orthorhombic indium sulfide (In₃S₄) (space group Cmmm, no. 65) | HSE | calculated VBM–CBM gap 0.00 eV
rhombohedral Ga₃In₄As₄Sb₃ (space group R3m, no. 160), -2% biaxial strain in the (0001) plane | GGA-PBEsol | strain energy Es 8.777 meV/atom | avg. in-plane stress (+ = tension) -2.504 GPa
triclinic calcium magnesium zinc selenide (CaMgZn₂Se₄) (space group P1, no. 1) | r²SCAN | conduction-band effective mass 0.20 mₑ
monoclinic Ga₈Si₃GeO₄ (space group C2, no. 5), -3% biaxial strain in the (100) plane | r²SCAN | lattice parameter along the a axis 7.299 angstrom | b lattice parameter 10.20 angstrom | lattice parameter c 6.915 angstrom | density ρ 5.022 g/cm³ | average nearest-neighbor distance ⟨dNN⟩ 2.116 angstrom | shortest Ga–neighbor distance in the first coordination shell 2.036 angstrom
orthorhombic La-Rh-Ag compound La₄RhAg₃ (space group Pmm2, no. 25) | PET-MAD-S 1.6 (machine-learned potential) | lowest ω_opt(Γ) (< 0 if imaginary) 10.29 cm-1
monoclinic Mn₂Ag₂AsS₆ (space group C2, no. 5) | GGA-PBEsol | density of electronic states g(E) within roughly 0.4 eV on either side of the Fermi level 0.543 states/eV per atom | spin polarisation near the Fermi level -37.54 %
tetragonal Co-Pt-Au-Cu compound Co₂Pt₄AuCu (space group P4mm, no. 99), +3% biaxial strain in the (110) plane, other dimensions held | GGA-PBEsol | total magnetic moment per atom 0.63 Bohr magnetons per atom
rhombohedral Ba₆Re₂N₆O (space group R3̄, no. 148), -1.6% biaxial strain in the (0001) plane | GGA-PBEsol (remark: doubtful) | density of electronic states g(E) within roughly 0.4 eV on either side of the Fermi level 0.491 states/eV per atom
DyCu2Ga2 (space group I4/mmm), on the lattice of DyCu2Si2 | BEEF-vdW (remark: doubtful) | density of electronic states g(E) within roughly 0.2 eV on either side of the Fermi level 1.666 states/eV per atom
cubic Ru-Ni-Pt-Ga compound RuNiPtGa (space group F4̄3m, no. 216), on the lattice of RuNiPtAl | GGA-PBEsol | average nearest-neighbor distance ⟨dNN⟩ 2.587 angstrom | average Ga-site bond length (8 nearest neighbors) 2.587 angstrom
monoclinic SnH₃BCl₅NSi (space group P2₁/m, no. 11) | HSE06+D3(BJ) | calculated min. direct gap 6.369 eV | hole effective mass mh* harmonically averaged over directions 3.035 mₑ
Ag2CuAl5 (space group Cmmm), -2.25% biaxial strain in the (010) plane | GGA-PBEsol | calculated VBM–CBM gap 0.00 eV
monoclinic AgInOS (space group P2₁/c, no. 14) | r²SCAN (remark: doubtful) | conduction-band effective mass 0.41 mₑ
tetragonal Au-Pd compound Au₃Pd (space group I4/mmm, no. 139), on the lattice of Au3Cu | EAM (force field) | B0 204 GPa
hexagonal holmium iron boride (HoFe₃B₂) (space group P6/mmm, no. 191) | PBEsol+DMFT | largest long-lived d-shell local moment in the paramagnetic state 0.645 Bohr magnetons | largest instantaneous d-shell moment m_inst 1.816 Bohr magnetons | quasiparticle mass enhancement 1.840
rhombohedral MnAlBSnO₆ (space group R3, no. 146), on the lattice of HgAlBSnO6 | HSE | largest atomic spin magnetic moment 4.588 Bohr magnetons
rhombohedral indium gallium aluminum phosphide (In₂GaAlP₄) (space group R3m, no. 160) | GGA-PBEsol | formation energy from the elements -0.31 eV/atom
cubic ScB₃N₄ (space group P4̄3m, no. 215), P-42m order | DFT-LDA | volume 7.6 Å³/atom
Ru2As2TeSe (space group P-1) | GGA-PBEsol | conduction-band effective mass 0.82 mₑ
tetragonal Mo-Au compound MoAu₈ (space group I4/mmm, no. 139) | HISS | total magnetic moment per atom 0.46 Bohr magnetons per atom
monoclinic Cu₂HgPbSe₂Te₂ (space group C2, no. 5) | rMS-RPBEl | density of electronic states g(E) within roughly 0.2 eV on either side of the Fermi level 0.258 states/eV per atom
orthorhombic Ce-Ni-Al-Ga compound CeNiAlGa₃ (space group Cmcm, no. 63), on the lattice of CeNiAlSi3 | MS1 | density of electronic states g(E) within roughly 0.4 eV on either side of the Fermi level 0.998 states/eV per atom
tetragonal iron palladium nickel nitride (FePdNi₂N) (space group P4/mmm, no. 123) | MACE-MPA-0 (machine-learned potential) (remark: without LO-TO splitting) | highest optical phonon frequency at Γ 474 cm-1
monoclinic Mn-W-Co compound MnWCo₃ (space group Cc, no. 9), on the lattice of TaWCo3 | HSE | density of electronic states g(E) within roughly 0.2 eV on either side of the Fermi level 0.255 states/eV per atom | spin polarisation near the Fermi level 42.08 % | largest atomic spin magnetic moment 3.973 Bohr magnetons
trigonal Ga₃Al₃P₄N₂ (space group P3m1, no. 156), -2.4% biaxial strain in the (11-20) plane | r²SCAN | strain energy Es 14.81 meV/atom | avg. in-plane stress (+ = tension) -6.003 GPa
MgSc2Te4 (space group R-3m) | r²SCAN+D3(BJ) (remark: doubtful: two programs disagree under rev-vdW-DF2) | calculated VBM–CBM gap 1.19 eV
monoclinic yttrium scandium gallium selenide (Y₃ScGa₂Se₆) (space group Cm, no. 8) | HISS | volume 24.3 Å³/atom
cubic U-Co-In compound UCo₂In (space group Fm3̄m, no. 225) | GGA-PBEsol (remark: doubtful) | density of electronic states g(E) within roughly 0.2 eV on either side of the Fermi level 1.519 states/eV per atom | largest atomic spin magnetic moment 1.264 Bohr magnetons
Ge2S3Te, sheet, +0.8% biaxial strain in its plane | r²SCAN | average nearest-neighbor distance ⟨dNN⟩ 2.469 angstrom | vertical distance between the top and bottom atoms 3.781 angstrom | shortest Te–neighbor distance in the first coordination shell 2.756 angstrom | maximum distance from Te to its first-shell neighbors 2.828 angstrom
orthorhombic palladium lead antimonide (Pd₇PbSb₂) (space group Fmmm, no. 69) | GGA-PBEsol (remark: doubtful: it relaxed to a cell whose proportions differ from the given one's by over 8%) | formation energy from the elements -0.35 eV/atom
rhombohedral Mg₂ZrGeO₆ (space group R3, no. 146) | TPSS | volume 10.7 Å³/atom
tetragonal neptunium rhodium germanide (NpRh₂Ge₂) (space group I4/mmm, no. 139), +1% biaxial strain in the (110) plane | CHGNet 0.3.0 (machine-learned potential) | volume 18.1 Å³/atom